Computed values

BaSr$_2$Mg$_2$As$_4$ (C2/m, #12) was studied in PET-OMat-S (machine-learned potential), where its transverse sound velocity v$_t$ of the polycrystalline aggregate equals 2.380 km/s and its Debye temperature derived from elastic moduli equals 258.4 K. Within DFT (PBEsol), FeRh$_4$Si$_2$ (R$\bar{3}$m, #166) is found to have a transverse sound velocity v$_t$ of the polycrystalline aggregate of 3.168 km/s and a Debye temperature derived from elastic moduli of 444.3 K. Hf$_3$VCo$_4$Si$_4$ (Pm, #6) was studied in SevenNet-0 (machine-learned potential), where its transverse sound velocity v$_t$ of the polycrystalline aggregate equals 2.425 km/s and its Debye temperature derived from elastic moduli equals 338.9 K. Within PET-OMAD-S (machine-learned potential), CuAgGeS$_3$ (P1, #1) is found to have a transverse sound velocity v$_t$ of the polycrystalline aggregate of 2.152 km/s and a Debye temperature derived from elastic moduli of 267.4 K. SrCaSe$_3$S (Aem2, #39) was studied in DFT (r2SCAN), where its transverse sound velocity v$_t$ of the polycrystalline aggregate equals 2.598 km/s and its Debye temperature derived from elastic moduli equals 292.6 K. Within MACE-MPA-0 (machine-learned potential), Ni$_3$PtSi$_4$Ge$_4$ (I4/mmm, #139) is found to have a transverse sound velocity v$_t$ of the polycrystalline aggregate of 2.247 km/s and a Debye temperature derived from elastic moduli of 302.5 K. Al$_2$Se$_2$S (P1, #1) was studied in PET-MAD-S 1.6 (machine-learned potential), where its transverse sound velocity v$_t$ of the polycrystalline aggregate equals 2.590 km/s and its Debye temperature derived from elastic moduli equals 295.2 K. Ta$_3$VCr$_2$Co$_2$ (I4mm, #107) was studied in PET-OMat-S (machine-learned potential), where its transverse sound velocity v$_t$ of the polycrystalline aggregate equals 2.379 km/s and its Debye temperature derived from elastic moduli equals 330.4 K. IrNiCuAg$_4$ (Cm, #8) was studied in MACE-MPA-0 (machine-learned potential), where its transverse sound velocity v$_t$ of the polycrystalline aggregate equals 1.838 km/s and its Debye temperature derived from elastic moduli equals 247.1 K. KRhSeS (C2/m) was studied in PET-OMat-S (machine-learned potential), where its transverse sound velocity v$_t$ of the polycrystalline aggregate equals 2.538 km/s and its Debye temperature derived from elastic moduli equals 299.6 K. Ni$_8$Cu$_2$Au (C2/m, #12) was studied in EAM (force field), where its transverse sound velocity v$_t$ of the polycrystalline aggregate equals 2.505 km/s and its Debye temperature derived from elastic moduli equals 369.2 K. Within PET-OMat-S (machine-learned potential), HfZrPd12In2 (I4/mmm) is found to have a transverse sound velocity v$_t$ of the polycrystalline aggregate of 2.360 km/s and a Debye temperature derived from elastic moduli of 310.0 K.